{"formula": "In₂AlPSb₂", "sg": "Cm, #8", "xc": "PET-OMat-S (machine-learned potential)", "Voigt–Reuss–Hill shear modulus [GPa]": 25.44, "E_VRH [GPa]": 64.77, "isotropic Poisson ratio (VRH)": 0.273, "empirically estimated Vickers hardness [GPa]": 3.841, "polycrystalline longitudinal sound velocity [km/s]": 4.121, "shear sound speed (polycrystalline) [km/s]": 2.302}
{"formula": "RbSnInCl₆", "sg": "P312, #149", "xc": "DFT-PBEsol", "lattice parameter a [Å]": 7.037, "unit-cell parameter c [Å]": 6.988, "ρ_calc [g/cm3]": 2.946, "mean nearest-neighbour (NN) spacing [Å]": 2.648, "mean Cl–neighbor distance (2 nearest neighbors) [Å]": 2.679}
{"formula": "Al₅AsSb₄", "sg": "R3m, #160", "case": "at 1.5 GPa", "xc": "PET-MAD-S 1.6 (machine-learned potential)", "cell volume per atom [Å³/atom]": 27}
{"formula": "V₅Al", "sg": "Cmmm, #65", "xc": "DFT-r2SCAN", "softest optical mode frequency at q = 0 (negative if unstable) [cm-1]": 151.0}
{"formula": "Ta2NbV3Mn6", "sg": "Cmmm", "case": "+2% biaxial strain in the (010) plane", "xc": "PET-OMat-S (machine-learned potential)", "softest optical mode frequency at q = 0 (negative if unstable) [cm-1]": 105.8}
{"formula": "VB₃", "sg": "R3̄m, #166", "xc": "vdW-DF3-opt2", "formation enthalpy [eV/atom]": -0.4}
{"formula": "Fe₅NiGa₂", "sg": "I4/mmm, #139", "case": "-3% biaxial strain in the (100) plane, other dimensions held", "xc": "CHGNet 0.3.0 (machine-learned potential)", "softest optical mode frequency at q = 0 (negative if unstable) [cm-1]": -29.26}
{"formula": "Te₂Se", "sg": "R3m, #160", "case": "+2.4% biaxial strain in the (0001) plane", "xc": "PET-OMAD-S+D3(BJ) (machine-learned potential)", "cell volume per atom [Å³/atom]": 28}